Simulation summary

diamond-cubic Ge, substitutional B atom complexed with a Li interstitial defect, 0 charge state, lattice parameters fixed at experimental values
functional: DFT (r2SCAN)
remark: such values missed their lab check; one k-point can split like atoms by about 0.3 eV
Ge 2p binding-energy shift from the defect-free crystal in the initial-state approximation (average of 3 atoms 2.1 Å from the defect center): 0.06 eV
Ge 2p binding-energy shift from the defect-free crystal in the initial-state approximation (average of 3 atoms 3.1 Å from the defect center): 0.12 eV
initial-state ΔBE(Ge 2p) vs. defect-free crystal (single atom at r = 3.3 Å from defect center): -0.01 eV
Ge 2p binding-energy shift from the defect-free crystal in the initial-state approximation (average of 3 atoms 3.7 Å from the defect center): 0.08 eV
initial-state ΔBE(Ge 2p) vs. defect-free crystal (single atom at r = 4.1 Å from defect center): -0.01 eV
Ge 2p binding-energy shift from the defect-free crystal in the initial-state approximation (average of 3 atoms 4.9 Å from the defect center): -0.05 eV